trigonal Si3N4(10-10) covered by BaSrTi2O6(100) [perovskite (110)]; r²SCAN+rVV10; ideal work of separation: 2.81 J m⁻²; shortest interfacial contact distance: 1.62 Å; interface dipole barrier: -3.13 eV
Si(001) with a TiSi overlayer, with In segregated at the interface; r²SCAN; interface energy per unit area: 1.57 J m⁻²